DFT results

[RPBE] Ge_2O≡Ge dangling bond near the Ge(001)/HfO2 interface, 0.4 Å into the Ge from interface 2, the lower (001) face of Ge against HfO2, total charge 0, reaction: Ge• + H2O → Ge-OH + H (remark: one path at one site in one model; the start was held apart, and is no minimum; the released atom ends up bonded, not free; may include a change elsewhere in the stack; the path dips below its start; not checked against measurements): initial-state energy relative to the isolated neutral dangling bond and gas-phase H2O = 0.73 eV